Calculated properties

1. F diffusion along the fcc Al Σ3[1-10](111) STGB: RPBE (remark: the same calculation in r2SCAN missed its lab check) migration barrier of the pair of substitutional F and a vacancy on Al sites (along [1-10]) 0.85 eV, migration barrier of the pair of substitutional F and a vacancy on Al sites (along [11-2]) 0.85 eV, migration barrier of the interstitial F (along [1-10]) 0.37 eV, migration barrier of the interstitial F (along [11-2]) 0.37 eV